DFT results

LaCuIrGe2 in I-4m2, (100) surface, 4.2 Å film | hybrid DFT (HSE06) | density of states within about 0.2 eV of the Fermi level 0.442 states/eV per atom
Ca<sub>6</sub>O<sub>8</sub>Ti in Fm-3m, neutral Ca vacancy (V<sub>Ca</sub>), 30-atom cell | DFT (r2SCAN) | calculated widest gap near the Fermi level 3.461 eV | calculated gap between filled and empty levels 0.000 eV
Ti2O3 in Immm | DFT (r2SCAN) | lattice constant a 2.960 Å | lattice constant b 3.949 Å | lattice constant c 8.985 Å
Al<sub>3</sub>As<sub>5</sub>Ga<sub>3</sub>P in P1, neutral Ga vacancy (V<sub>Ga</sub>) (site 2 of 3), 24-atom cell, from the pure elements | hybrid DFT (HSE06) (remark: doubtful: it includes the strain energy of another functional's geometry) | formation energy 4.14 eV
Hf2VCN2 in P3m1, Zr substituting for Hf (next to 6 N), 1 in 8 | r2SCAN+SOC (remark: doubtful: the cells may differ in a second way, such as a distortion that only some of them made, so their differences needn't come from the stated change) | substitution energy 0.03 eV
CuPdSr<sub>3</sub> in P2<sub>1</sub>/m | SevenNet-0 (machine-learned potential) | formation energy -0.30 eV per atom
Pb<sub>4</sub>S<sub>2</sub>SeTe in C2, neutral Pb self-interstitial (Pb<sub>i</sub>), 32-atom cell | DFT (r2SCAN) | calculated widest gap near the Fermi level 0.218 eV | calculated gap between filled and empty levels 0.218 eV
Ge<sub>2</sub>IrPt in P2<sub>1</sub>/m, (010) face, 3.7 Å film | WC | work function 4.60 eV
Ba<sub>2</sub>Nb<sub>5</sub>O<sub>9</sub> in P4/mmm, Na substituting for Ba (Na<sub>Ba</sub>), 1 in 4 | r2SCAN+SOC | density of states within about 0.4 eV of the Fermi level 0.171 states/eV per atom
Br<sub>2</sub>CuLi<sub>4</sub>N in Immm, (100) face, 9.1 Å film | DFT (r2SCAN) | surface energy 0.82 J/m²
Al<sub>2</sub>AuCa in Cmcm | r2SCAN+SOC | density of states within about 0.2 eV of the Fermi level 0.293 states/eV per atom
Mg<sub>2</sub>N<sub>4</sub>TiZr in P2/m, C substituting for N (C<sub>N</sub>) (next to 3 Mg, 1 Ti and 2 Zr), 1 in 16 | AM05 (remark: doubtful: it includes the strain energy of another functional's geometry) | substitution energy 4.31 eV
Rb2GeCl4Br2 in I4/mmm, neutral Cl vacancy, 36-atom cell | GAM (remark: doubtful: the moment doesn't fit the electron count, so bands are partly filled on this k-mesh) | net spin moment of the cell 0.750 μB | largest spin moment on one atom 0.181 μB
Ga2S3 in I41md, Al substituting for Ga, 1 in 16 | hybrid DFT (HSE06) | substitution energy -1.00 eV
Ta3Sn in Pm-3n, Be substituting for Sn, 6.25% Be | hybrid DFT (HSE06) (remark: doubtful: the k-mesh, or the interpolation on it, may be too coarse) | density of states within about 0.4 eV of the Fermi level 0.764 states/eV per atom
Al<sub>2</sub>GaPSb<sub>2</sub> in Imm2 | hybrid DFT (HSE06) | lattice constant a 4.191 Å | lattice constant b 12.57 Å | lattice constant c 5.925 Å | density 4.237 g/cm³ | mean distance to the nearest neighbour 2.475 Å | mean distance from Ga to its 4 nearest neighbours 2.554 Å
GaGeMn<sub>6</sub> in P-6m2, Ni substituting for Mn (Ni<sub>Mn</sub>) (site 2 of 2), 1 in 18 | hybrid DFT (HSE06) (remark: doubtful: it includes the strain energy of another functional's geometry) | substitution energy -2.89 eV
Ga<sub>3</sub>RhSi<sub>2</sub>Y<sub>3</sub> in P-62m, (10-10) face, 5.9 Å film | DFT (r2SCAN) | work function 3.31 eV
Ag<sub>4</sub>Se<sub>5</sub>Sn in I4/m | MACE-MPA-0 (machine-learned potential) | formation energy -0.14 eV per atom
Ca<sub>2</sub>In<sub>6</sub>Mg, (10-10)-oriented slab, about 11 Å thick (on the ordered crystal's own axes), with Al for the outermost In | DFT-PBEsol | mean distance to the nearest neighbour 2.962 Å | height between the outermost atoms 9.013 Å | distance from a replaced site to the nearest atom of the rest of the film 2.770 Å
HgPbSSe<sub>4</sub>Sn<sub>4</sub>Te in Cmmm | DFT (r2SCAN) | density 6.834 g/cm³ | mean distance to the nearest neighbour 2.909 Å | lattice constant a 5.930 Å | lattice constant b 18.21 Å | lattice constant c 6.111 Å | mean distance from Pb to its 6 nearest neighbours 3.045 Å
BaOSZn in Pca2<sub>1</sub>, (100) face, 15.6 Å film | DFT (r2SCAN) | electron affinity 2.04 eV
MoS<sub>7</sub>SeW<sub>3</sub> in Pm, neutral antisite W on the S sublattice (W<sub>S</sub>) (site 5 of 7), 24-atom cell | mBEEF | net spin moment of the cell 2.001 μB | largest spin moment on one atom 1.275 μB
GeNb<sub>2</sub>Ti in Cmcm | PET-MAD-S 1.6 (machine-learned potential) | formation energy -0.28 eV per atom
BrClPb in Pnma, (110) face, 7.8 Å film | r2SCAN+rVV10 | calculated smallest direct gap 3.759 eV
MgTaIrZn in F-43m, (110) surface, 4.4 Å film | DFT (r2SCAN) | surface energy 1.67 J/m²
Si<sub>2</sub>Y in P6/mmm, (10-11) face, 15.7 Å film | r2SCAN+SOC (remark: doubtful: it includes the strain energy of another functional's geometry) | surface energy 0.63 J/m²
Ir<sub>3</sub>RhY<sub>2</sub> in R-3m | hybrid DFT (HSE06) | bulk modulus 205 GPa
CaGaNi<sub>2</sub> in C2/m, Na substituting for Ca (Na<sub>Ca</sub>) (20-fold site), 1 in 9 | DFT (r2SCAN) | lattice constant a 9.026 Å | lattice constant b 5.209 Å | lattice constant c 8.345 Å | mean distance from the doped site to its 20 nearest neighbours 3.150 Å | change in volume per atom -0.735 %
GeLa<sub>5</sub>Rh<sub>2</sub> in Fmmm, Sn substituting for Ge (Sn<sub>Ge</sub>), 1 in 4 | MS1 (remark: doubtful: it includes the strain energy of another functional's geometry) | substitution energy -0.15 eV
CuNiSc in I4mm | DFT (r2SCAN) | lattice constant a 3.200 Å | lattice constant c 8.351 Å | density 6.492 g/cm³ | mean distance to the nearest neighbour 2.608 Å | shortest distance between two atoms 2.585 Å
Mg3Sc4Cu in P4/mmm, (110) surface, 11.5 Å film | DFT (r2SCAN) | work function 3.52 eV